1. orthorhombic CrGa2Sb2(010) [Ibam], 11.7-Å-thick slab: HSE06 DOS within ~0.2 eV of E_F 0.124 states/eV per atom, maximum spin magnetic moment on a single atom 3.299 μB
2. Ca4YSe5 [I4/mmm], (001) surface, 14.6 Å film: PBEsol DOS within ~0.2 eV of E_F 0.159 states/eV per atom
3. hexagonal Cu4Ge2Ti3 [P-62m]: r2SCAN DOS within ~0.2 eV of E_F 0.450 states/eV per atom
4. Ti3Cu2 [I4/mmm]: BEEF-vdW DOS within ~0.2 eV of E_F 1.090 states/eV per atom
5. Zr2Sb [I4/mmm], (100) surface, 10.2 Å film: optB86b-vdW DOS within ~0.2 eV of E_F 1.093 states/eV per atom
6. cubic HfIr2Zn(110) [Fm-3m], 8.8-Å-thick slab: vdW-DF3-opt2 DOS within ~0.2 eV of E_F 0.468 states/eV per atom
7. Ba3Ga2, slab cut parallel to the (110) plane, around 12 angstroms thick, outermost barium swapped out for calcium: PBEsol DOS within ~0.2 eV of E_F 0.843 states/eV per atom
8. AgCu5 [Cmmm], (010) surface, 21.9 Å film: r2SCAN (remark: doubtful) DOS within ~0.2 eV of E_F 0.248 states/eV per atom
9. BPt2, slab cut parallel to the (10-11) plane, around 10 angstroms thick, outermost platinum swapped out for nickel: PBEsol DOS within ~0.2 eV of E_F 0.396 states/eV per atom
10. tetragonal AlTi5Zn2 [I4/mmm]: PBEsol DOS within ~0.2 eV of E_F 1.029 states/eV per atom, Voigt–Reuss–Hill shear modulus 58.91 GPa, isotropic Young's modulus in the Voigt–Reuss–Hill (VRH) scheme 151.9 GPa, C11 175.4 GPa, C12 82.74 GPa, C13 101.1 GPa
11. Ag [Fm-3m], (311) surface, 4.9 Å film: TM DOS within ~0.2 eV of E_F 0.275 states/eV per atom
12. CmAs [Fm-3m]: optB86b-vdW+SOC DOS within ~0.2 eV of E_F 0.240 states/eV per atom, maximum spin magnetic moment on a single atom 6.418 μB, maximum absolute site-resolved orbital moment m_orb 0.110 μB